Calculated properties

[B3LYP-D4/C-PCM with no outer waters] [Ga(NCS)(H₂O)₅]²⁺ in aqueous solution, octahedral, singlet, ligand bound by 1 N; ligand, in any protonation state: thiocyanate: r(Ga–N_lig) = 1.912 Å, r_min(Ga–O_water) = 2.021 Å, longest Ga–O(aqua) distance = 2.031 Å